DFT results

CoRuTe4 (space group P21/c) by r2SCAN → per-atom electron population of the occupied Co(3d) states 7.9, DOS-weighted average of E − E_F over occupied Co 3d states -1.88 eV, per-atom electron population of the occupied Ru(4d) states 7.5, DOS-weighted average of E − E_F over occupied Ru 4d states -2.37 eV, per-atom electron population of the occupied Te(5s) states 1.8, DOS-weighted average of E − E_F over occupied Te 5s states -12.10 eV